DFT results

compound; space group; case; method; remark; result
FeMnPdNi; Pmmm; -; GGA-PBE; -; largest Mn–ligand distance in the first coordination shell 2.685 Å
TiMnSi2; P21; ε_[001] = +0.5%, uniaxial; GGA-PBEsol; -; "largest Mn–ligand distance in the first coordination shell 2.263 Å; mean ε_trans -0.156 %"
Mn2Fe2PtNi3; Amm2; ε_[100] = -0.5%, uniaxial; GGA-PBEsol; -; "largest Mn–ligand distance in the first coordination shell 2.650 Å; mean ε_trans 0.076 %"
MnFeNi2; Pmmm; +2% (100) biaxial strain; GGA-PBE; -; "largest Mn–ligand distance in the first coordination shell 2.681 Å; out-of-plane strain normal to (100) -1.355 %"
MnBi2Se4; C2/m; -1% (001) biaxial strain; GGA-PBEsol; -; "largest Mn–ligand distance in the first coordination shell 2.699 Å; out-of-plane strain normal to (001) 1.056 %"
MnOF; Pnma; -1% (100) biaxial strain; rev-vdW-DF2; -; "largest Mn–ligand distance in the first coordination shell 2.087 Å; out-of-plane strain normal to (100) 1.005 %"
Rb2MnSe2; Ibam; +2.4% (100) biaxial strain; GGA-PBE; -; "largest Mn–ligand distance in the first coordination shell 2.587 Å; out-of-plane strain normal to (100) -2.116 %"
RbVMnO6; Imma; +1.5% (100) biaxial strain; LDA; -; "largest Mn–ligand distance in the first coordination shell 1.793 Å; out-of-plane strain normal to (100) -0.799 %"
MnFe2Pt4Ni5; Pmmm; -; GGA-PBEsol; -; largest Mn–ligand distance in the first coordination shell 2.602 Å
MnCu7Sb4; Amm2; -2% uniaxial strain along [001]; GGA-PBE; -; "largest Mn–ligand distance in the first coordination shell 2.883 Å; mean ε_trans 0.818 %"
LaMnSi2; Cmcm; +3.6% (100) biaxial strain; GGA-PBE; -; "largest Mn–ligand distance in the first coordination shell 2.419 Å; out-of-plane strain normal to (100) -2.885 %"
MnZnAl4Te8; C2; -1% (001) biaxial strain; GGA-PBEsol; -; "largest Mn–ligand distance in the first coordination shell 2.669 Å; out-of-plane strain normal to (001) 0.903 %"
Na2MnCl4; Pbam; ε_[001] = +3%, uniaxial; GGA-PBE; -; "largest Mn–ligand distance in the first coordination shell 2.635 Å; mean ε_trans -0.921 %"
MnFe2Co; Pmmm; -; GGA-PBE; -; largest Mn–ligand distance in the first coordination shell 2.457 Å
Mn2CoNi; Pmmm; +2% biaxial strain in the (001) plane; GGA-PBEsol; doubtful; largest Mn–ligand distance in the first coordination shell 2.513 Å
MnFe2Ni9; Cmmm; +0.8% (001) biaxial strain; GGA-PBEsol; -; "largest Mn–ligand distance in the first coordination shell 2.514 Å; out-of-plane strain normal to (001) -0.913 %"
Mn3Ga; Pm; -0.75% (001) biaxial strain; GGA-PBEsol; -; "largest Mn–ligand distance in the first coordination shell 2.602 Å; out-of-plane strain normal to (001) 0.412 %"
MnFe2; Fmmm; -; GGA-PBEsol; -; largest Mn–ligand distance in the first coordination shell 2.411 Å
MoMn; Cmmm; ε_[100] = +0.5%, uniaxial; GGA-PBEsol; -; "largest Mn–ligand distance in the first coordination shell 3.085 Å; mean ε_trans -0.186 %"
MnFePtNi; Pmmm; ε_[100] = +1.6%, uniaxial; GGA-PBE; -; "largest Mn–ligand distance in the first coordination shell 2.657 Å; mean ε_trans -0.712 %"
TaMnFe; Amm2; -; GGA-PBEsol; -; largest Mn–ligand distance in the first coordination shell 2.430 Å
MnFeNi2P2; Pmn21; +2% biaxial strain in the (001) plane; GGA-PBEsol; -; "largest Mn–ligand distance in the first coordination shell 2.394 Å; out-of-plane strain normal to (001) -1.625 %"
MnNbSi2; P21; ε_[010] = +1.6%, uniaxial; GGA-PBEsol; -; "largest Mn–ligand distance in the first coordination shell 2.293 Å; mean ε_trans -0.445 %"
MnCoPd2; Pmmm; +2.4% (100) biaxial strain; GGA-PBE; -; "largest Mn–ligand distance in the first coordination shell 2.798 Å; out-of-plane strain normal to (100) -1.576 %"